DFT results

Mn2Co3Si (space group Cmmm) by r2SCAN => ΔE_f -0.3 eV atom⁻¹
Ca12Bi7Ge12SbO48 (space group R-3) by r²SCANh => ΔE_f -2.2 eV atom⁻¹
Y2CuO4 (space group Cmce) by r2SCAN => ΔE_f -3.0 eV atom⁻¹
ordered Sn0.5Ge0.5Te (space group Pm) by r2SCAN => ΔE_f -0.1 eV atom⁻¹
Ge3As2P (space group C2/m) by r2SCAN => ΔE_f 0.0 eV atom⁻¹
Ba12Si3O5 (space group Ia-3d) by r²SCAN+rVV10 => ΔE_f -1.5 eV atom⁻¹
Hf8Zr4CN7 (space group R3m), without spin polarization by r2SCAN => ΔE_f -1.5 eV atom⁻¹
GaAl3 (space group Pm-3m) by r2SCAN => ΔE_f 0.1 eV atom⁻¹
PtGeS (space group Pca21) by HSE06 => ΔE_f -0.7 eV atom⁻¹
K2Zn3Se4 (space group Ibam) by r²SCAN+rVV10 => ΔE_f -1.1 eV atom⁻¹
TbVO3 (space group Pnma) by r²SCAN+rVV10 => ΔE_f -3.4 eV atom⁻¹
La7Y24InO48 (space group R-3) by HSE06 => ΔE_f -3.6 eV atom⁻¹
CoTe (space group F-43m) by r²SCAN+rVV10 => ΔE_f 0.1 eV atom⁻¹ [expt.: CoTe (NiAs type, P63/mmc): formation enthalpy -37.6 kJ/mol (298 K)]
Pt4BeZn3 (space group P4/mmm) by r2SCAN => ΔE_f -0.7 eV atom⁻¹
pavonite (AgBi3S5) by HSE06 => ΔE_f -0.3 eV atom⁻¹ [expt.: formation enthalpy -323.4 kJ/mol (298 K, EMF)]
Nd3SbSe2 (space group Immm) by r2SCAN => ΔE_f -1.9 eV atom⁻¹
Zn3N2 (space group Ia-3) by r²SCAN+rVV10 => ΔE_f -0.1 eV atom⁻¹ [expt.: formation enthalpy -22.2 kJ/mol (cubic D5_3 type, 298 K)]
ScTeBr (space group Pmmn) by rev-vdW-DF2 => ΔE_f -1.5 eV atom⁻¹
BaAg2SiTe4 (space group I222) by r²SCAN+rVV10 => ΔE_f -0.6 eV atom⁻¹
BiNbO4 (space group Pnna) by HSE06 => ΔE_f -2.1 eV atom⁻¹
ErCu3Se3 (space group R-3), without spin polarization by r2SCAN => ΔE_f -0.9 eV atom⁻¹
Bi2AsSe2 (space group C2/m) by r²SCAN+rVV10 => ΔE_f -0.3 eV atom⁻¹
GeAsSe (space group Pnna) by r²SCAN+D4 => ΔE_f -0.2 eV atom⁻¹
Ac5SiSe4 (space group I4/m) by r²SCAN+rVV10 => ΔE_f -1.9 eV atom⁻¹
Hf16Al24C32Cl (space group P3m1), without spin polarization by r2SCAN => ΔE_f -0.5 eV atom⁻¹
Sr5Ga3 (space group I4/mcm) by r2SCAN => ΔE_f -0.4 eV atom⁻¹
purple plague (AuAl2) (space group Fm-3m) by r2SCAN => ΔE_f -0.5 eV atom⁻¹ [expt.: formation enthalpy -30.2 kcal/mol, or -0.437 eV/atom (298 K)]
Nd3FeO6 (space group Cmc21) by r2SCAN => ΔE_f -3.2 eV atom⁻¹
Ca5Ir19P12 (space group P-62m) by r2SCAN => ΔE_f -0.8 eV atom⁻¹
Cu2ZnSiS4 (space group Pc) by HSE06 => ΔE_f -0.7 eV atom⁻¹
ordered Mg0.5Hg0.5Se (space group Pmn2_1) by r²SCAN+rVV10 => ΔE_f -0.8 eV atom⁻¹
Na2GeTeO6 (space group P-31c) by HSE06+D3 => ΔE_f -1.7 eV atom⁻¹